Simulation summary

## reaction Ru(Me-amd)2(CO)2(g) + 3 HCHO(g) → Ru(s) + 2 C2H4(g) + 4 HCN(g) + 5 CO(g) + 6 H2(g), Me-amd: N,N'-dimethylacetamidinate
ωB97M-V with measured sublimation enthalpies results
remark: this method missed its lab check
reaction enthalpy at 298 K: 7.13 eV